[r²SCAN+rVV10] a free-standing (001) film of 6 cation layers cut from monoclinic (P21/c) ZrO2, with 1 NH3 taken up on each face per 27 Å² cell (remark: not checked against measurements): surface excess stress parallel to the cell edge of length 5.13 Å (positive values indicate tension) = -0.05 N/m, surface stress component perpendicular to the 5.13 Å axis (positive in tension) = 0.47 N/m, shear surface stress along the 5.13 Å cell edge (absolute value) = 0.51 N/m